compound; system; theory; remark; result
a-SiO2 with 4.1 surface OH sites per nm²; "band of the rock of CH2 bonded to two C (mixed with the rock of CH3 bonded to C; one mode per cell) at the reacting site before the step O-H* + O-Ru(EtCp)* → (O)2Ru* + EtCpH (earlier: Ru(EtCp)(dmpd) binds at O-H and loses dmpd as Hdmpd; dmpd = 2,4-dimethylpentadienyl), 1.5 nm² cell"; DFT (PBEsol); "not checked against measurements; one small patch, and a learned potential made the glass"; surface-normal component of the infrared intensity per cell 0.5 km/mol
otherwise H-covered Si(110); "band of the wag of AsH2 bonded to Ge (mixed with the bend of GeH bonded to Ge and two Si; rock of AsH2 bonded to Ge; one mode per cell) at the reacting site after the step AsH3(g) → AsH2* + H* (at two bonded surface atoms (bare Ge and bare Ge)), 1.3 nm² cell"; DFT (PBEsol); "not checked against measurements; the product may have lower forms; rough, from few k-points"; integrated IR absorption intensity per cell, summed over both in-plane polarisations 150 km/mol
hydroxylated monoclinic HfO2(001) (bridging OH density 7.6 nm⁻²); "band of the O-H stretch of hydrogen-bonded OH bonded to two Hf (the higher in wavenumber of 2 such; one mode per cell) at the reacting site before the step O-H* + O-HfCl3* → (O)2HfCl2* + HCl (earlier: HfCl4 binds at O-H and loses Cl as HCl; one surface proton had also moved), 1.1 nm² cell"; DFT (PBEsol); not checked against measurements; surface-normal component of the infrared intensity per cell 3.2 km/mol
β-phase Si3N4 (10-10) surface with areal densities of 4.5 NH2/nm² and 4.5 NH/nm²; "band of the bend of NH bonded to two Si (mixed with the rock of CH3 bonded to N; 2 modes per cell) at the reacting site after the step N-H* + Hf(NMe2)4 → N-Hf(NMe2)3* + HNMe2, 1.3 nm² cell"; rev-vdW-DF2; "not checked against measurements; the product may have lower forms"; surface-normal component of the infrared intensity per cell 1.3 km/mol
a-InGaZnO4 with 6.9 surface OH sites per nm²; "band of the bend of OH bonded to Ga (the higher in wavenumber of 2 such; one mode per cell) at the reacting site before the step O-H* + HfCl4 → O-HfCl3* + HCl, 1.2 nm² cell"; DFT (PBEsol); "not checked against measurements; one small patch, and a learned potential made the glass"; surface-normal component of the infrared intensity per cell 20 km/mol